First-principles data

[SevenNet-l3i5 (machine-learned potential)] GaAlNP in P3m1, No. 156: K0 = 101 GPa
[GGA-PBEsol] HfTiGe in I4/mmm, No. 139: K0 = 141 GPa
[SevenNet-l3i5+D3(BJ) (machine-learned potential)] KMgZnBO3Cl2 in R3, No. 146: K0 = 29 GPa
[GGA-PBEsol] K2TlAsI6 in R3, No. 146: K0 = 14 GPa
[GGA-PBEsol] Sr2MgCrO6 in I4/m, No. 87: K0 = 144 GPa
[GGA-PBEsol] K2BeGeCl6 in R3: K0 = 8 GPa
[SevenNet-l3i5 (machine-learned potential)] Cs3Na3As2 in R-3m: K0 = 12 GPa
[GGA-PBEsol] TaPt6Al in P4/mmm, No. 123: K0 = 268 GPa
[PET-OMat-S (machine-learned potential)] Ca3VO4 in P2/c, No. 13: K0 = 115 GPa
[HSE] Ti2MoAl5 in Pmmm, No. 47: K0 = 132 GPa
[PET-MAD-S 1.6 (machine-learned potential)] Rb3KTe2 in P-4m2, No. 115: K0 = 13 GPa
[PET-MAD-S 1.6 (machine-learned potential)] SnGe3Si8 in P3m1, No. 156: K0 = 77 GPa
[GGA-PBEsol] Li2B2STe2Se in C2, No. 5: K0 = 50 GPa
[GGA-PBEsol] SrYAlGa3 in R3m: K0 = 66 GPa
[HSE] Zr2VMo in Fm-3m, No. 225 (remark: not the ground state; doubtful): K0 = 135 GPa
[GGA-PBEsol] Mn2SnO4 in Cmmm, No. 65: K0 = 110 GPa
[HSE] KScS2 in P-3m1, No. 164: K0 = 52 GPa
[r²SCAN] Ba3STe2 in P-3m1, No. 164: K0 = 34 GPa
[GGA-PBEsol] NaSrZnBi in F-43m, No. 216: K0 = 28 GPa
[GGA-PBEsol] SrCaSi in F-43m, No. 216: K0 = 35 GPa
[PET-OMAD-S (machine-learned potential)] Ga2AlP2As in P-3m1, No. 164: K0 = 89 GPa
[PET-OMat-S (machine-learned potential)] LuIrSi3 in I4mm, No. 107: K0 = 132 GPa
[GGA-PBEsol] In4Sb3P in P-43m: K0 = 47 GPa
[rVV10] Sn3Pt2S8Se2 in P3m1, No. 156: K0 = 42 GPa
[PET-OMat-S (machine-learned potential)] NiCuAl2 in R3m, No. 160: K0 = 119 GPa
[PET-OMat-S+D3(BJ) (machine-learned potential)] BeZn2STe2 in P63mc, No. 186: K0 = 58 GPa
[GGA-PBEsol] Hf2CS in R-3m, No. 166: K0 = 178 GPa
[HSE] Y3PdZn2 in P4/mmm, No. 123: K0 = 69 GPa
[GGA-PBEsol] TiRh2Al in I4/mmm, No. 139: K0 = 216 GPa
[PET-OMAD-S (machine-learned potential)] RhAl6Ge2 in P-62m: K0 = 88 GPa
[SevenNet-0+D3(BJ) (machine-learned potential)] Rb2LiTlI4 in P2/m, No. 10: K0 = 11 GPa
[r²SCAN] chalcopyrite BeGeN2: K0 = 207 GPa